Computed values

Crystal  Symmetry  Case  Theory  Result
C3BrN  P2_1/m  at 3 GPa  HSE06+D3  maximum distance from C to its first-shell neighbors 1.352 Å; volume change -20.56 %
Sn3Si6C  Imm2  +1% biaxial strain parallel to (001)  PBEsol  maximum distance from C to its first-shell neighbors 2.302 Å; lattice strain Δd/d_0 of the (001) planes -0.873 %